Relaxed structures from a DFT study of NH2NH adsorbed on Ru(10-15) precovered with 1.2 dmpd per nm²

They can include metastable forms and reference structures, such as a clean host or a free molecule. Learned potentials proposed many of the starting structures, and made any amorphous part.

A slab (C14H25N2Ru100), relaxed in rev-vdW-DF2 with the first 50 atoms held:
141
Lattice="14.2115 0 0 -6.4626 11.9131 0 0 0 25" pbc="T T F"
Ru 7.378 0.919 6
Ru 6.086 3.301 6
Ru 4.793 5.684 6
Ru 3.501 8.067 6
Ru 2.208 10.449 6
Ru 0.273 0.148 6.134
Ru -1.02 2.53 6.134
Ru -2.312 4.913 6.134
Ru -3.605 7.296 6.134
Ru -4.897 9.678 6.134
Ru 4.793 1.058 6.803
Ru 3.501 3.441 6.803
Ru 2.208 5.824 6.803
Ru 0.916 8.206 6.803
Ru -0.377 10.589 6.803
Ru 11.899 0.287 6.937
Ru 10.607 2.67 6.937
Ru 9.314 5.053 6.937
Ru 8.022 7.435 6.937
Ru 6.729 9.818 6.937
Ru 2.208 1.198 7.607
Ru 0.916 3.581 7.607
Ru -0.377 5.963 7.607
Ru -1.669 8.346 7.607
Ru -2.962 10.729 7.607
Ru 9.314 0.427 7.741
Ru 8.022 2.81 7.741
Ru 6.729 5.192 7.741
Ru 5.437 7.575 7.741
Ru 4.144 9.957 7.741
Ru -0.377 1.338 8.411
Ru -1.669 3.72 8.411
Ru -2.962 6.103 8.411
Ru -4.254 8.485 8.411
Ru -5.547 10.868 8.411
Ru 6.729 0.567 8.544
Ru 5.437 2.949 8.544
Ru 4.144 5.332 8.544
Ru 2.852 7.714 8.544
Ru 1.559 10.097 8.544
Ru 11.25 1.477 9.214
Ru 9.957 3.86 9.214
Ru 8.665 6.242 9.214
Ru 7.372 8.625 9.214
Ru 6.08 11.008 9.214
Ru 4.144 0.706 9.348
Ru 2.852 3.089 9.348
Ru 1.559 5.471 9.348
Ru 0.267 7.854 9.348
Ru -1.026 10.237 9.348
Ru 8.665 1.612 10.018
Ru 7.373 4.014 10.024
Ru 6.109 6.384 10.04
Ru 4.798 8.759 10.023
Ru 3.501 11.149 10.018
Ru 1.564 0.855 10.119
Ru 0.27 3.233 10.124
Ru -1.026 5.611 10.12
Ru -2.314 7.996 10.121
Ru -3.61 10.38 10.114
Ru 6.075 1.753 10.798
Ru 4.78 4.141 10.786
Ru 3.491 6.522 10.797
Ru 2.199 8.911 10.771
Ru 0.916 11.283 10.767
Ru 13.168 0.984 10.938
Ru 9.305 8.136 10.945
Ru 8.005 10.509 10.936
Ru 11.872 3.382 10.96
Ru 10.59 5.743 10.954
Ru 0.881 6.64 11.616
Ru -0.401 9.034 11.628
Ru -1.707 11.417 11.613
Ru 10.575 1.101 11.716
Ru 3.479 1.882 11.652
Ru 9.295 3.461 11.684
Ru 2.179 4.274 11.65
Ru 6.696 8.271 11.746
Ru 5.396 10.64 11.716
Ru 7.992 5.853 11.866
Ru 0.907 2.048 12.32
Ru -0.416 4.421 12.331
Ru -1.688 6.779 12.343
Ru -2.994 9.205 12.342
Ru -4.273 11.557 12.314
Ru 7.971 1.25 12.466
Ru 6.643 3.573 12.481
Ru 5.342 6.011 12.485
Ru 4.104 8.387 12.467
Ru 2.83 10.785 12.459
Ru 10.063 7.025 13.069
Ru 8.702 9.373 13.109
Ru 7.448 11.728 13.139
Ru 12.619 2.231 13.167
Ru 4.176 3.809 13.229
Ru 11.216 4.583 13.167
Ru 5.451 1.422 13.264
Ru 2.88 6.167 13.264
Ru 1.581 8.551 13.291
Ru 0.279 10.953 13.29
N 8.625 5.852 13.928
H 8.764 3.829 14.255
N 9.343 4.684 14.414
H 7.92 6.159 14.61
C 7.531 10.475 14.958
C 11.797 2.927 15.112
H 6.523 10.079 15.124
C 13.133 0.856 15.177
H 0.964 2.987 15.175
C 1.789 7.407 15.15
C -0.579 11.711 15.156
C -6.4 11.874 15.249
H 12.155 0.364 15.258
H 1.868 1.21 15.296
C -1.119 2.303 15.276
H 10.891 2.34 15.309
H 0.8 6.974 15.341
C 0.833 9.683 15.304
H 8.328 9.759 15.278
H 3.737 10.173 15.337
H -1.476 11.106 15.329
H 9.542 4.792 15.419
C 2.007 8.828 15.38
H -0.125 9.156 15.401
C 0.736 11.133 15.386
H 2.792 11.897 15.355
H 5.759 0.851 15.489
H 11.748 3.969 15.471
H 2.618 6.74 15.477
H -0.22 4.227 15.59
H 4.107 8.475 15.647
H -4.339 11.406 15.616
H 8.006 1.179 15.715
C 0.035 3.166 15.734
C 1.428 0.33 15.782
C 3.374 9.272 15.848
C 8.301 0.131 15.878
H 0.24 3 16.807
H 1.375 0.526 16.868
H 3.366 9.468 16.935
H 2.008 11.897 16.96

A slab (C14H25N2Ru100), relaxed in rev-vdW-DF2 with the first 50 atoms held:
141
Lattice="14.2115 0 0 -6.4626 11.9131 0 0 0 25" pbc="T T F"
Ru 7.378 0.919 6
Ru 6.086 3.301 6
Ru 4.793 5.684 6
Ru 3.501 8.067 6
Ru 2.208 10.449 6
Ru 0.273 0.148 6.134
Ru -1.02 2.53 6.134
Ru -2.312 4.913 6.134
Ru -3.605 7.296 6.134
Ru -4.897 9.678 6.134
Ru 4.793 1.058 6.803
Ru 3.501 3.441 6.803
Ru 2.208 5.824 6.803
Ru 0.916 8.206 6.803
Ru -0.377 10.589 6.803
Ru 11.899 0.287 6.937
Ru 10.607 2.67 6.937
Ru 9.314 5.053 6.937
Ru 8.022 7.435 6.937
Ru 6.729 9.818 6.937
Ru 2.208 1.198 7.607
Ru 0.916 3.581 7.607
Ru -0.377 5.963 7.607
Ru -1.669 8.346 7.607
Ru -2.962 10.729 7.607
Ru 9.314 0.427 7.741
Ru 8.022 2.81 7.741
Ru 6.729 5.192 7.741
Ru 5.437 7.575 7.741
Ru 4.144 9.957 7.741
Ru -0.377 1.338 8.411
Ru -1.669 3.72 8.411
Ru -2.962 6.103 8.411
Ru -4.254 8.485 8.411
Ru -5.547 10.868 8.411
Ru 6.729 0.567 8.544
Ru 5.437 2.949 8.544
Ru 4.144 5.332 8.544
Ru 2.852 7.714 8.544
Ru 1.559 10.097 8.544
Ru 11.25 1.477 9.214
Ru 9.957 3.86 9.214
Ru 8.665 6.242 9.214
Ru 7.372 8.625 9.214
Ru 6.08 11.008 9.214
Ru 4.144 0.706 9.348
Ru 2.852 3.089 9.348
Ru 1.559 5.471 9.348
Ru 0.267 7.854 9.348
Ru -1.026 10.237 9.348
Ru 8.669 1.623 10.023
Ru 7.378 4 10.014
Ru 6.082 6.383 10.012
Ru 4.794 8.765 10.018
Ru 3.503 11.155 10.02
Ru 1.567 0.849 10.118
Ru 0.281 3.229 10.122
Ru -1.02 5.617 10.12
Ru -2.316 7.998 10.122
Ru -3.608 10.373 10.117
Ru 6.078 1.759 10.797
Ru 4.786 4.138 10.793
Ru 3.492 6.522 10.795
Ru 2.198 8.91 10.773
Ru 0.912 11.285 10.773
Ru 13.174 0.967 10.925
Ru 11.869 3.359 10.927
Ru 10.575 5.744 10.929
Ru 9.305 8.121 10.95
Ru 8.002 10.513 10.94
Ru 0.878 6.643 11.622
Ru -0.402 9.028 11.637
Ru -1.712 11.414 11.622
Ru 10.58 1.112 11.745
Ru 3.472 1.883 11.657
Ru 9.288 3.497 11.73
Ru 2.186 4.275 11.659
Ru 7.997 5.882 11.708
Ru 6.696 8.251 11.716
Ru 5.407 10.64 11.725
Ru 0.891 1.991 12.322
Ru -0.404 4.404 12.345
Ru -1.713 6.81 12.316
Ru -2.964 9.188 12.33
Ru -4.285 11.563 12.323
Ru 7.978 1.255 12.465
Ru 6.667 3.615 12.478
Ru 5.371 6.005 12.481
Ru 4.104 8.389 12.464
Ru 2.832 10.786 12.454
Ru 12.537 2.194 13.115
Ru 11.277 4.53 13.139
Ru 8.703 9.381 13.144
Ru 7.403 11.745 13.117
Ru 4.186 3.815 13.231
Ru 10.023 6.937 13.171
Ru 5.458 1.444 13.263
Ru 2.902 6.189 13.258
Ru 1.59 8.553 13.304
Ru 0.28 10.96 13.295
N -0.409 4.339 14.53
N -1.684 3.653 14.636
H 0.37 3.781 14.91
H 8.588 5.481 14.927
C 7.651 10.205 14.939
H -0.438 5.273 14.962
C 9.638 5.781 15.017
H 7.902 7.658 15.079
C 8.9 8.109 15.141
H 6.716 9.649 15.072
H 9.372 0.012 15.244
C 1.779 7.482 15.196
C -0.485 11.836 15.156
C 9.968 7.144 15.335
C 8.906 9.548 15.273
C 0.885 9.784 15.316
H 3.82 10.188 15.303
H 7.572 11.267 15.282
H 10.283 4.989 15.415
H 0.778 7.098 15.432
C 2.041 8.901 15.379
H -3.201 10.075 15.424
C 0.827 11.236 15.358
H -1.383 11.267 15.42
H 5.901 0.994 15.45
H 8.172 1.273 15.533
H 2.587 6.795 15.52
H -0.079 9.283 15.469
H 12.274 3.477 15.619
H -2.359 8.235 15.565
H -4.324 11.428 15.614
H 4.128 8.486 15.659
C 8.43 0.227 15.764
C 3.423 9.314 15.835
C -4.172 10.363 15.845
C -2.943 7.441 16.049
H -2.319 6.534 16.057
H 8.61 0.15 16.852
H 3.419 9.539 16.917
H -4.123 10.248 16.943
H -3.13 7.737 17.096

A slab (C14H25N2Ru100), relaxed in rev-vdW-DF2 with the first 50 atoms held:
141
Lattice="14.2115 0 0 -6.4626 11.9131 0 0 0 25" pbc="T T F"
Ru 7.378 0.919 6
Ru 6.086 3.301 6
Ru 4.793 5.684 6
Ru 3.501 8.067 6
Ru 2.208 10.449 6
Ru 0.273 0.148 6.134
Ru -1.02 2.53 6.134
Ru -2.312 4.913 6.134
Ru -3.605 7.296 6.134
Ru -4.897 9.678 6.134
Ru 4.793 1.058 6.803
Ru 3.501 3.441 6.803
Ru 2.208 5.824 6.803
Ru 0.916 8.206 6.803
Ru -0.377 10.589 6.803
Ru 11.899 0.287 6.937
Ru 10.607 2.67 6.937
Ru 9.314 5.053 6.937
Ru 8.022 7.435 6.937
Ru 6.729 9.818 6.937
Ru 2.208 1.198 7.607
Ru 0.916 3.581 7.607
Ru -0.377 5.963 7.607
Ru -1.669 8.346 7.607
Ru -2.962 10.729 7.607
Ru 9.314 0.427 7.741
Ru 8.022 2.81 7.741
Ru 6.729 5.192 7.741
Ru 5.437 7.575 7.741
Ru 4.144 9.957 7.741
Ru -0.377 1.338 8.411
Ru -1.669 3.72 8.411
Ru -2.962 6.103 8.411
Ru -4.254 8.485 8.411
Ru -5.547 10.868 8.411
Ru 6.729 0.567 8.544
Ru 5.437 2.949 8.544
Ru 4.144 5.332 8.544
Ru 2.852 7.714 8.544
Ru 1.559 10.097 8.544
Ru 11.25 1.477 9.214
Ru 9.957 3.86 9.214
Ru 8.665 6.242 9.214
Ru 7.372 8.625 9.214
Ru 6.08 11.008 9.214
Ru 4.144 0.706 9.348
Ru 2.852 3.089 9.348
Ru 1.559 5.471 9.348
Ru 0.267 7.854 9.348
Ru -1.026 10.237 9.348
Ru 8.667 1.61 10.013
Ru 7.374 4.013 10.024
Ru 6.109 6.381 10.043
Ru 4.801 8.765 10.021
Ru 3.495 11.15 10.018
Ru 1.565 0.852 10.12
Ru 0.264 3.232 10.123
Ru -1.021 5.611 10.122
Ru -2.317 7.994 10.119
Ru -3.605 10.384 10.117
Ru 6.077 1.755 10.797
Ru 4.778 4.14 10.786
Ru 3.49 6.528 10.775
Ru 2.203 8.903 10.77
Ru 0.91 11.287 10.79
Ru 13.166 0.984 10.937
Ru 9.304 8.134 10.942
Ru 8.008 10.512 10.935
Ru 11.875 3.383 10.961
Ru 10.59 5.74 10.954
Ru 2.171 4.261 11.617
Ru 0.897 6.649 11.632
Ru -0.418 9.028 11.618
Ru -1.691 11.416 11.649
Ru 10.579 1.104 11.717
Ru 3.472 1.891 11.654
Ru 9.299 3.464 11.681
Ru 6.693 8.269 11.744
Ru 5.396 10.64 11.714
Ru 7.992 5.848 11.867
Ru 0.904 2.043 12.321
Ru -0.411 4.421 12.332
Ru -1.688 6.782 12.341
Ru -2.998 9.204 12.343
Ru -4.27 11.555 12.318
Ru 7.955 1.232 12.481
Ru 6.634 3.585 12.479
Ru 5.368 6.011 12.47
Ru 4.12 8.4 12.455
Ru 2.807 10.782 12.466
Ru 10.065 7.023 13.067
Ru 8.696 9.368 13.107
Ru 7.441 11.723 13.137
Ru 5.47 1.418 13.237
Ru 12.612 2.226 13.165
Ru 11.213 4.581 13.168
Ru 4.173 3.793 13.259
Ru 2.877 6.17 13.306
Ru 1.569 8.576 13.29
Ru 0.287 10.962 13.254
N 8.629 5.853 13.931
H 8.762 3.83 14.261
N 9.343 4.683 14.416
H 7.931 6.167 14.617
C 7.516 10.447 14.945
C 11.749 2.888 15.105
C 0.717 9.358 15.148
H 6.51 10.045 15.1
H 12.117 0.314 15.227
C 13.092 0.815 15.171
H 0.904 2.917 15.209
C 3.128 5.08 15.191
H 1.839 1.177 15.312
C -1.173 2.259 15.284
H 10.838 2.299 15.266
C 2.151 7.348 15.313
H 5.067 7.854 15.29
H -0.175 8.749 15.334
H 4.092 9.564 15.335
H 8.314 9.735 15.273
C 7.78 11.845 15.253
H 2.15 4.649 15.422
H 9.544 4.79 15.421
C 3.336 6.506 15.384
H 1.202 6.811 15.433
C 2.039 8.797 15.38
H 11.696 3.923 15.48
H 3.97 4.427 15.502
H 0.585 10.415 15.467
H -0.272 4.177 15.609
H 2.842 10.77 15.645
H 5.433 6.165 15.658
H -4.377 11.381 15.663
C 1.388 0.307 15.804
C -0.024 3.115 15.761
C 4.703 6.972 15.832
C 3.135 9.728 15.846
H 0.169 2.95 16.836
H 1.317 0.52 16.886
H 4.697 7.204 16.912
H 3.298 9.618 16.933

A slab (C14H25N2Ru100), relaxed in rev-vdW-DF2 with the first 50 atoms held:
141
Lattice="14.2115 0 0 -6.4626 11.9131 0 0 0 25" pbc="T T F"
Ru 7.378 0.919 6
Ru 6.086 3.301 6
Ru 4.793 5.684 6
Ru 3.501 8.067 6
Ru 2.208 10.449 6
Ru 0.273 0.148 6.134
Ru -1.02 2.53 6.134
Ru -2.312 4.913 6.134
Ru -3.605 7.296 6.134
Ru -4.897 9.678 6.134
Ru 4.793 1.058 6.803
Ru 3.501 3.441 6.803
Ru 2.208 5.824 6.803
Ru 0.916 8.206 6.803
Ru -0.377 10.589 6.803
Ru 11.899 0.287 6.937
Ru 10.607 2.67 6.937
Ru 9.314 5.053 6.937
Ru 8.022 7.435 6.937
Ru 6.729 9.818 6.937
Ru 2.208 1.198 7.607
Ru 0.916 3.581 7.607
Ru -0.377 5.963 7.607
Ru -1.669 8.346 7.607
Ru -2.962 10.729 7.607
Ru 9.314 0.427 7.741
Ru 8.022 2.81 7.741
Ru 6.729 5.192 7.741
Ru 5.437 7.575 7.741
Ru 4.144 9.957 7.741
Ru -0.377 1.338 8.411
Ru -1.669 3.72 8.411
Ru -2.962 6.103 8.411
Ru -4.254 8.485 8.411
Ru -5.547 10.868 8.411
Ru 6.729 0.567 8.544
Ru 5.437 2.949 8.544
Ru 4.144 5.332 8.544
Ru 2.852 7.714 8.544
Ru 1.559 10.097 8.544
Ru 11.25 1.477 9.214
Ru 9.957 3.86 9.214
Ru 8.665 6.242 9.214
Ru 7.372 8.625 9.214
Ru 6.08 11.008 9.214
Ru 4.144 0.706 9.348
Ru 2.852 3.089 9.348
Ru 1.559 5.471 9.348
Ru 0.267 7.854 9.348
Ru -1.026 10.237 9.348
Ru 8.669 1.621 10.016
Ru 7.377 4 10.021
Ru 6.091 6.39 10.028
Ru 4.792 8.767 10.02
Ru 3.501 11.149 10.013
Ru 1.556 0.841 10.124
Ru 0.274 3.223 10.122
Ru -1.021 5.611 10.115
Ru -2.303 7.993 10.111
Ru -3.602 10.384 10.121
Ru 6.079 1.758 10.793
Ru 4.786 4.143 10.774
Ru 3.499 6.52 10.775
Ru 2.204 8.904 10.794
Ru 0.908 11.286 10.796
Ru 13.176 0.985 10.943
Ru 11.877 3.372 10.936
Ru 10.585 5.734 10.925
Ru 9.31 8.121 10.944
Ru 7.996 10.521 10.96
Ru 3.459 1.872 11.619
Ru 2.186 4.272 11.63
Ru 0.875 6.65 11.616
Ru -1.688 11.425 11.65
Ru 10.574 1.109 11.708
Ru 9.292 3.502 11.723
Ru 7.999 5.877 11.732
Ru 6.707 8.266 11.73
Ru -0.389 9.03 11.653
Ru 5.406 10.645 11.72
Ru 0.898 2.038 12.327
Ru -0.396 4.415 12.318
Ru -1.724 6.786 12.338
Ru -2.954 9.184 12.309
Ru -4.274 11.515 12.343
Ru 7.954 1.237 12.482
Ru 6.687 3.627 12.47
Ru 5.412 6.018 12.465
Ru 4.101 8.393 12.471
Ru 2.792 10.764 12.48
Ru 12.558 2.217 13.14
Ru 11.311 4.609 13.124
Ru 10.033 7.015 13.139
Ru 8.776 9.293 13.13
Ru 0.313 10.964 13.233
Ru 7.44 11.728 13.173
Ru 5.474 1.41 13.257
Ru 4.159 3.781 13.298
Ru 2.853 6.193 13.298
Ru 1.589 8.585 13.256
H 7.421 7.081 14.706
N 9.175 7.994 14.757
C 11.528 3.179 14.938
H 11.395 0.645 15.036
C 12.454 0.931 15.09
C 4.311 2.61 15.144
H 10.534 2.736 15.074
C 1.909 6.894 15.142
H 5.248 10.264 15.142
H 1.007 6.282 15.246
C -5.929 11.754 15.23
H 1.086 0.773 15.342
H 3.326 2.157 15.299
C 12.685 2.347 15.262
H 11.599 4.226 15.32
H 2.372 4.342 15.344
C 3.328 4.877 15.303
C 6.86 11.7 15.288
C 4.503 4.027 15.409
C 3.215 6.323 15.424
H 5.139 1.949 15.482
H 0.628 2.638 15.483
H 6.171 5.424 15.509
H 5.243 7.162 15.473
N 8.08 7.355 15.451
H 1.758 7.938 15.489
H -4.403 8.37 15.468
H 6.817 9.547 15.602
H -5.382 10.872 15.569
H 6.609 3.721 15.696
C 6.171 10.428 15.722
H -0.366 4.063 15.82
C -0.322 2.968 15.925
C 5.843 4.473 15.94
H 8.428 6.474 15.856
H 3.95 8.279 15.901
C 4.279 7.233 15.989
H 5.894 10.505 16.79
H -0.303 2.721 17.001
H 5.803 4.587 17.038
H 4.447 7.016 17.059
